| Compound | Symmetry | System | Functional | Lowest optical phonon frequency at Γ (imaginary shown as negative) [cm^-1] |
|---|---|---|---|---|
| HgCd5S6 | P3m1 | - | DFT-PBEsol | 21.90 |
| CsTeSeO6 | Imma | - | SevenNet-l3i5 (machine-learned potential) | -61.85 |
| MoW | R-3m | 6 GPa | DFT-PBEsol | 138.2 |
| Heusler ZnNi2Ge | - | 3 GPa | DFT-PBE | 144.1 |